Calculated properties

We ran PBEsol on rescaled r²SCAN geometries on an unsupported nanowire of diameter 0.79 nm with its axis along [110], made of molybdenum (space group Im-3m, #229) (14 atoms per repeat) and found that its largest local magnetic moment on any atom is 0.16 μB, its algebraically smallest magnetic moment on any atom (largest moment defined as positive) is -0.01 μB and its signed sum of atomic magnetic moments in the 14-atom cell is 1.34 μB.
We ran RPBE on rescaled r²SCAN geometries on a freestanding 1.17 nm (10-10) film of ruthenium (space group P6_3/mmc, #194) (10 atomic layers, both faces Ru-terminated and cut 0.78 Å above the next layer, with 8.7 O atoms/nm² adsorbed in an ordered layer on the top face) (remark: functionals differ widely on its moments) and found that its largest local magnetic moment on any atom is 0.24 μB, its algebraically smallest magnetic moment on any atom (largest moment defined as positive) is -0.01 μB and its signed sum of atomic magnetic moments in the 11-atom cell is 0.29 μB.
When a freestanding 1.71 nm (001) film of tantalum phosphide (space group I4_1md, #109) (12 atomic layers, unlike faces with the top one Ta-terminated) is calculated with DFT (r2SCAN) (remark: magnetic here, unlike the bulk, perhaps spuriously; functionals differ widely on its moments), the largest local magnetic moment on any atom is 0.67 μB, the algebraically smallest magnetic moment on any atom (largest moment defined as positive) is -0.03 μB and the signed sum of atomic magnetic moments in the 12-atom cell is 0.70 μB.
We ran DFT (r2SCAN) on an unsupported nanowire of diameter 0.8 nm with its axis along [110], made of ruthenium aluminide (space group Pm-3m, #221) (16 atoms per repeat, as Al8Ru8) (remark: magnetic here, unlike the bulk, perhaps spuriously) and found that its largest local magnetic moment on any atom is 1.49 μB, its algebraically smallest magnetic moment on any atom (largest moment defined as positive) is -0.04 μB and its signed sum of atomic magnetic moments in the 16-atom cell is 7.02 μB.
We ran DFT (r2SCAN) on decohesion at a (111) layer of chromium atoms substituting for copper in copper (space group Fm-3m, #225) (4.52 Cr per nm² or 1 per 4 primitive cells of the plane, neutral cell, cut between atomic planes 2.06 Å apart) and found that its max. atomic magnetic moment (rigid opening displacement δ = 2.2 Å) is 3.40 μB and its max. atomic magnetic moment (rigid cleavage, fully separated) is 3.40 μB.
We ran RPBE on rescaled r²SCAN geometries on an unsupported nanowire of diameter 0.47 nm with its axis along [110], made of nickel monoaluminide (space group Pm-3m, #221) (6 atoms per repeat, as Al3Ni3) (remark: functionals differ widely on its moments; its moments gain little, and may vanish with more k-points) and found that its largest local magnetic moment on any atom is 0.00 μB.
When an unsupported nanowire of diameter 0.6 nm with its axis along [111], made of AlMo3 (space group Pm-3n, #223) (16 atoms per repeat, as Al4Mo12) is calculated with DFT (r2SCAN) (remark: magnetic here, unlike the bulk, perhaps spuriously; functionals differ widely on its moments; its moments gain little, and may vanish with more k-points), the largest local magnetic moment on any atom is 0.41 μB, the algebraically smallest magnetic moment on any atom (largest moment defined as positive) is -0.06 μB and the signed sum of atomic magnetic moments in the 16-atom cell is 0.66 μB.
We ran PBEsol on rescaled r²SCAN geometries on an unsupported nanowire of diameter 0.92 nm with its axis along [111], made of iridium (space group Fm-3m, #225) (31 atoms per repeat) (remark: a lower magnetic state may have been missed; functionals differ widely on its moments) and found that its largest local magnetic moment on any atom is 0.28 μB, its algebraically smallest magnetic moment on any atom (largest moment defined as positive) is -0.01 μB and its signed sum of atomic magnetic moments in the 31-atom cell is 3.95 μB.
We ran PBEsol on rescaled r²SCAN geometries on a freestanding 0.21 nm (100) film of titanium nitride (space group Fm-3m, #225) (1 atomic layer) and found that its largest local magnetic moment on any atom is 0.70 μB, its algebraically smallest magnetic moment on any atom (largest moment defined as positive) is -0.08 μB and its signed sum of atomic magnetic moments in the 2-atom cell is 0.62 μB.
We ran RPBE on rescaled r²SCAN geometries on a freestanding 1.17 nm (11-20) film of tantalum nitride (space group P-6m2, #187) (8 atomic layers) (remark: functionals differ widely on its moments) and found that its largest local magnetic moment on any atom is 0.34 μB, its algebraically smallest magnetic moment on any atom (largest moment defined as positive) is 0.00 μB and its signed sum of atomic magnetic moments in the 16-atom cell is 0.82 μB.
When an unsupported nanowire of diameter 0.44 nm with its axis along [111], made of zirconium nitride (space group Fm-3m, #225) (10 atoms per repeat, as Zr5N5) is calculated with DFT (r2SCAN) (remark: magnetic here, unlike the bulk, perhaps spuriously), the largest local magnetic moment on any atom is 0.18 μB, the algebraically smallest magnetic moment on any atom (largest moment defined as positive) is -0.03 μB and the signed sum of atomic magnetic moments in the 10-atom cell is 0.42 μB.
We ran DFT (r2SCAN) on a freestanding 0.84 nm (0001) film of vanadium disilicide (space group P6_222, #180) (4 atomic layers) (remark: magnetic here, unlike the bulk, perhaps spuriously) and found that its largest local magnetic moment on any atom is 1.39 μB, its algebraically smallest magnetic moment on any atom (largest moment defined as positive) is -0.02 μB and its signed sum of atomic magnetic moments in the 12-atom cell is 3.04 μB.